crystal	symmetry	system	theory	result
rock-salt yttrium mononitride	Fm-3m	-0.8% biaxial strain in the (110) plane	r2SCAN	E(ε) − E(0) 2.446 meV/atom; average in-plane stress (tensile positive) -3.162 GPa
tetragonal Cd4Se5Sn	I-4	-	r2SCANh	theoretical direct band gap 2.191 eV